DFT results

According to PBEsol, InB3N4 (space group P-43m) has an E_form of -0.34 eV/atom.
At the PBEsol level, TiWRuCu (space group P4mm) shows an E_form of -0.09 eV/atom.
According to PBEsol, MoAg2 (space group Immm) has an E_form of 0.60 eV/atom.
At the r2SCAN level, plattnerite (lead(IV) oxide) shows an E_form of -1.00 eV/atom. Measurements on it find a formation enthalpy of -274.6 kJ/mol (298 K).
According to PBE, CaAl2Si2-type BaCd2As2 has an E_form of -0.64 eV/atom.
At the PBEsol level, SnHgS2 (space group P-4m2) shows an E_form of -0.12 eV/atom.
According to PET-MAD-S 1.6 (machine-learned potential), KSnAs (space group P63mc) has an E_form of -0.51 eV/atom.
At the PET-OMAD-S (machine-learned potential) level, chalcopyrite copper gallium telluride (space group I-42d) shows an E_form of -0.22 eV/atom. Experiment gives CuGaTe2 (I-42d) a formation enthalpy of -168.2 kJ/mol.
According to TPSS, SiSn (space group P-6m2) has an E_form of 0.15 eV/atom.
At the r2SCAN+rVV10 level, TiWGe (space group R3m) shows an E_form of 0.18 eV/atom.
According to LDA, HfMoC (space group R3m) has an E_form of -0.44 eV/atom.
According to revPBE, fluorite-type SiO2 (space group Fm-3m) has an E_form of -1.34 eV/atom. In experiments on SiO2 (alpha quartz, P3121), the formation enthalpy is -910.94 kJ/mol, or -3.1471 eV/atom.